| compound | case | method | remark | result |
|---|---|---|---|---|
| amorphous TiO2 with 4.1 OH per nm² | reaction [C4H12NSi]* + Ru(tmm)(CO)3 → [C4H12NSi]Ru(tmm)(CO)2* + CO (Ru(tmm)(CO)3 = tricarbonyl(trimethylenemethane)ruthenium) at a full inhibitor layer of bis(dimethylamino)dimethylsilane (bound by SiMe2(NMe2)2 + H* → SiC4H12N* + C2H7N; 2.0 per nm²), 1.46 nm² cell | r2SCAN+rVV10 | an unconfirmed saddle; one patch of a glass that a learned potential made | Bader charge of the reacting N atom at the transition state -1.46 e; Bader charge of the reacting Ru atom at the transition state 0.87 e; Bader charge of the reacting C atom at the transition state 1.13 e |
| amorphous Si3N4 with 4.3 NH2 and 4.3 NH per nm² | reaction Ru(dmbd)(CO)3 → Ru(dmbd)(CO)2* + CO (Ru(dmbd)(CO)3 = tricarbonyl(2,3-dimethylbutadiene)ruthenium) at a full inhibitor layer of acetic acid (bound by AcOH + NH2* → C2H3O2* + NH3; 4.3 per nm²), 1.16 nm² cell | r2SCAN+rVV10 | a spectator ligand has slipped on or left its metal; one patch of a glass that a learned potential made; the slab has a lower form | Bader charge of the reacting N atom at the transition state -1.88 e; Bader charge of the reacting Ru atom at the transition state 0.88 e; Bader charge of the reacting C atom at the transition state 1.15 e |
| H/AlN(0001̄) | reaction H(g) + H* → H2(g) (abstraction by a radical) at a surface N atom, fractional H surface coverage 0.75, slab supercell with 1.00 nm² surface area per side | r2SCAN+rVV10 | - | Bader charge of the reacting N atom at the transition state -1.86 e |
| clean GaN(11-20) | reaction In(CH3)3(g) → In(CH3)2* + CH3* (dissociative adsorption; In(CH3)2 goes to the N atom and CH3 to the Ga atom) at two bonded surface atoms (bare Ga and bare N), 1.14 nm² cell | r2SCAN+rVV10 | - | Bader charge of the reacting N atom at the transition state -1.64 e; Bader charge of the reacting Ga atom at the transition state 1.61 e; Bader charge of the reacting In atom at the transition state 1.36 e; Bader charge of the reacting C atom at the transition state -0.47 e |
| bare (0001) face of ruthenium | reaction Ru(EtCp)(NC4H4) → Ru(EtCp)* + NC4H4* (Ru(EtCp)(NC4H4) = (ethylcyclopentadienyl)(pyrrolyl)ruthenium) at a full inhibitor layer of butanethiol (bound by BuSH → C4H9S* + ½ H2; 5.7 per nm²), less one molecule per cell,, 1.57 nm² supercell | r2SCAN+rVV10 | an unconfirmed saddle; the inhibitors move aside, over an unknown barrier | Bader charge of the reacting N atom at the transition state -1.22 e |
| pristine TiN(100) | reaction Ru(tmm)(CO)3 → RuC7H6O3* (in which its C bonds to the surface's N; Ru(tmm)(CO)3 = tricarbonyl(trimethylenemethane)ruthenium), 1.16 nm² supercell | r2SCAN+rVV10 | - | Bader charge of the reacting N atom at the transition state -1.57 e; Bader charge of the reacting Ru atom at the transition state 0.79 e; Bader charge of the reacting C atom at the transition state 0.40 e |
| 4H-polytype SiC, (0001̄) surface with bilayer steps, remaining dangling bonds terminated by H | reaction NH3(g) → NH2* + H* (dissociative adsorption) at two neighbouring atoms of a step's edge (bare Si and bare Si), 2.62 nm² surface cell | r2SCAN+rVV10 | - | Bader charge of the reacting N atom at the transition state -1.37 e; Bader charge of the reacting H atom at the transition state 0.31 e |
| Mo(110) at zero adsorbate coverage | etch step NF3(g) → F (on 3 Mo) + NF2 (on 1 Mo) (NF3 breaking its N-F bond), 1.12 nm² surface cell | r2SCAN+rVV10 | - | Bader charge of the reacting N atom at the transition state 0.58 e; Bader charge of the reacting F atom at the transition state -0.35 e |
| bare (111) face of copper | reaction toluidine → C7H8N* + H* (by N-H scission; toluidine = p-toluidine), 0.88 nm² supercell | r2SCAN+rVV10 | - | Bader charge of the reacting N atom at the transition state -1.12 e; Bader charge of the reacting H atom at the transition state -0.03 e |